Calculated properties

formula & space group & functional & density of states within about 0.4 eV of the Fermi level [states/eV per atom] & highest zone-centre vibration of the computed cell [cm⁻¹] & energy of mixing from BaPt5 and BaAu5 in the P6/mmm structure [meV/atom] \\
\hline
BaPt2Au3 & Cmmm & WC & 0.361 & 189.7 & -24.95 \\